First-principles data

At the r2SCAN level, Co3 Ni4 W1 (space group I4/mmm, no. 139) shows a lattice constant a of 3.485 Å and a lattice parameter c of 14.74 Å.